When Zr<sub>4</sub>TaAl<sub>3</sub> in I4/mcm, no. 140 is calculated with r2SCAN, the magnetization M is 0.00 μB/atom.
When ScAl<sub>3</sub>N<sub>4</sub> in Cm, no. 8 is calculated with r2SCAN, the bulk modulus B<sub>0</sub> is 187 GPa.